Task: estimate the HSE06 result for a Mg_Si-Cl_C pair in 4H-silicon carbide (4H polytype, charge 0, spin 1/2, on the hexagonal site of C and the quasi-cubic site of Si, about C1 symmetry, nucleus: Si with 3 C at 1.83 Å, 1 Cl at 2.47 Å and 3 Si at 2.61 to 2.64 Å, with the most spin) (remark: the isotropic part lacks core polarization).
Answer: ²⁹Si isotropic hf coupling (Axx + Ayy + Azz)/3 -111 MHz and b(²⁹Si) (A∥ = a + 2b) -47.5 MHz